First-principles data

[GGA-PBEsol] tetragonal AgBr₅ClCs₂Cu [I4mm]: formation energy = -1.09 eV per atom
[GGA-PBEsol] rhombohedral Be₂MgS₅Zn₂ [R3m]: volume = 17.8 Å³ per atom
[GGA-PBEsol] rhombohedral ordered Mg₀.₂Hg₀.₆Zn₀.₂Te (112̄0) [R3m], 4.5 Å film: surface energy = 0.19 J/m²
[HSE] tetragonal CrMo₄Nb (1 1 0) [P4/mmm], 8.8 Å film: computed band gap = 0.00 eV
[r²SCAN] tetragonal FeNiPd (1 0 0) [I4mm], 5.2 Å film: work function = 4.43 eV
[HISS] Mg₂MnS₆Sc₂, (110) thin film, about 10 Å thick (on the ordered crystal's own axes), with Te for the outermost S: computed band gap = 2.51 eV
[r²SCAN+rVV10] YNi2Ge [P63/mmc]: density of states within about 0.2 eV of the Fermi level = 0.594 states/eV per atom
[PET-OMat-S (machine-learned potential)] RuAl12 [Im-3], (001) surface, 11.2 Å film: surface energy = 1.01 J/m²
[GGA-PBEsol] cubic BaNbO₃, substitutional Zr on the Nb site (Zr_Nb), 14.3% Zr: density of states within about 0.4 eV of the Fermi level = 0.230 states/eV per atom
[r²SCAN] monoclinic AlGePSr₂ [P2₁/m]: bulk modulus = 39 GPa
[HSE] rhombohedral Mg₃Se₇Zn₄ [R3m]: computed widest gap near the Fermi level = 2.628 eV, computed gap between filled and empty levels = 2.628 eV
[r²SCAN] tetragonal Ag₂CdGeS₄ [I4̄2m], neutral Ag-site vacancy (V_Ag), 32-atom cell, from the pure elements: formation energy = 1.00 eV
[AM05] MgYAu4Al2 [R-3m], neutral Mg vacancy, 32-atom cell, from the pure elements (remark: doubtful: it includes the strain energy of another functional's geometry): formation energy = 1.41 eV
[r²SCAN] monoclinic Al₉TaTi₂ [C2/m]: volume = 15.6 Å³ per atom
[r²SCAN] tetragonal In₂ScZr₉ [P4/mmm], substitutional Pb on the In site (Pb_In), 1 in 4: density of states within about 0.4 eV of the Fermi level = 1.081 states/eV per atom
[r²SCAN] orthorhombic Rh₄SbSn₃Sr₂ [C222], substitutional Ga on the Sn site (Ga_Sn) (5-fold site), 1 in 9: substitution energy = 0.01 eV
[LDA] orthorhombic ordered Cs₀.₅Na₀.₅C [Pbcm], neutral interstitial H (Hᵢ), 32-atom cell (remark: doubtful): net spin moment of the cell = 0.000 μB, largest spin moment on one atom = 0.000 μB
[r²SCAN] wurtzite CdTe [P63mc], (10-10) surface, 7.9 Å film: surface energy = 0.23 J/m²
[vdW-DF-C09] orthorhombic ordered In₀.₅Ga₀.₅P₀.₅As₀.₅ [P222₁], substitutional Se on the As site (Se_As), 1 in 8 (remark: doubtful: it includes the strain energy of another functional's geometry): substitution energy = 0.16 eV
[GGA-PBEsol] hexagonal CaY₃ (112̄0) [P6̄m2], 5.4 Å film: work function = 2.92 eV
[r²SCAN+rVV10] RaAs2O6 [P-31m], (10-11) surface, 13.9 Å film (remark: doubtful: the cell isn't fully relaxed): ionization potential = 6.78 eV
[r²SCAN+SOC] trigonal HfMoN₄Zr₂ [P3m1], substitutional Nb on the Hf site (Nb_Hf), 1 in 4: density of states within about 0.4 eV of the Fermi level = 0.460 states/eV per atom
[HSE] trigonal NbS [P3m1], substitutional Li on the Nb site (Li_Nb), 1 in 18 (remark: doubtful: the cell isn't fully relaxed): substitution energy = -1.13 eV
[r²SCAN+SOC] Sr2RhZn [R3m], neutral Zn vacancy, 28-atom cell: density of states within about 0.4 eV of the Fermi level = 0.566 states/eV per atom
[r²SCAN] cubic In₂O₃, substitutional Ti on the In site (Ti_In) (site 1 of 2), 1 in 16: substitution energy = -3.17 eV
[PET-MAD-S 1.6 (machine-learned potential)] tetragonal Ga₄SrY [I4̄m2], substitutional La on the Sr site (La_Sr), 1 in 5: substitution energy = -0.83 eV
[HSE] rhombohedral As₂Cu₃KRb₂ [R3̄m]: computed widest gap near the Fermi level = 2.106 eV, computed gap between filled and empty levels = 2.106 eV
[HSE] monoclinic ordered KHf₀.₅Zr₀.₅O₃ [Cm]: formation energy = -2.59 eV per atom
[r²SCAN] Ba2YSnO6 [Fm-3m], S substituting for O, 1 in 18: lattice constant a = 8.633 Å, mean distance from the doped site to its 2 nearest neighbours = 2.030 Å, change in volume per atom = 3.203 %
[LDA] orthorhombic NiRh₃ [Pmmm], neutral Ni-on-Rh antisite (Ni_Rh) (next to 2 Ni and 10 Rh), 32-atom cell: density of states within about 0.4 eV of the Fermi level = 1.661 states/eV per atom, spin polarisation near the Fermi level = -0.77 %, net spin moment of the cell = 0.911 μB, largest spin moment on one atom = 0.091 μB
[mBEEF] cubic VW₃ (1 1 0) [Fm3̄m], 6.6 Å film (remark: doubtful): density of states within about 0.2 eV of the Fermi level = 0.979 states/eV per atom
[HSE] tetragonal BeBr₄Cu₂ (1 0 0) [I4̄2m], 14.0 Å film: mean distance to the nearest neighbour = 2.255 Å, distance between the film's outermost nuclei = 14.27 Å, shortest distance between two atoms = 2.136 Å